DFT results

diamond cubic Si (space group Fd-3m), Bi on Si's site next to N on Si's site, charge 0, C3v symmetry, local vibrational mode: the only one, 2-fold degenerate | r²SCAN | harmonic wavenumber: 662 cm-1 | harmonic wavenumber (64-site cell, one k-point): 677 cm-1 | harmonic wavenumber (¹⁵N in place of ¹⁴N at the defect's N): 645 cm-1
a-SiO₂ (4.1 OH/nm²), band of the antisymmetric deformation of CH3 bonded to Si (4 modes per cell) at the reacting site after the step O-H* + O-SiMe2(NMe2)* → (O)2SiMe2* + HNMe2 (earlier: SiMe2(NMe2)2 binds at O-H and loses NMe2 as HNMe2), slab model with a cell area of 1.5 nm² | GGA-PBEsol (remark: such values missed their lab check in r2SCAN+rVV10; one small patch, and a learned potential made the glass; the product may have lower forms) | harmonic wavenumber (intensity-weighted mean): 1379 cm-1
(0001) surface of β-Si₃N₄ bearing 6.0 NH₂ and 6.0 NH per square nanometer, band of the Si-N stretch of NH bonded to Hf and Si (mixed with the motion of the slab's own bonds; one mode per cell) at the reacting site after the step N-H* + HfCp(NMe2)3 → N-Hf(C5H5)(NMe2)2* + HNMe2, slab model with a cell area of 1.5 nm² | rev-vdW-DF2 (remark: such values missed their lab check in r2SCAN+rVV10; the product may have lower forms) | harmonic wavenumber: 858 cm-1
hydroxylated m-HfO₂(001) with 7.6 bridging OH/nm², band of the bend of OH bonded to two Hf (the 2nd highest in wavenumber of 5 such; one mode per cell) at the reacting site after the step O-H* + HfCl4 → O-HfCl3* + HCl, slab model with a cell area of 1.1 nm² | GGA-PBEsol (remark: such values missed their lab check in r2SCAN+rVV10; the product may have lower forms) | harmonic wavenumber: 1042 cm-1